First-principles data

At the the RPA on a second structure type (on r2SCAN's orbitals) level, IrSbZr [No. 216] shows a relative energy of the PbFCl-type form by the RPA of 320 meV per atom and an absolute RPA energy difference from the PbFCl-type form of 320 meV per atom.